Simulation summary

compound & symmetry & functional & bulk modulus [GPa] \\
\hline
cubic Co₃Ge & #225 & DFT (r2SCAN) & 198 \\
CsNdZnTe3 & Cmcm & DFT (r2SCAN) & 19 \\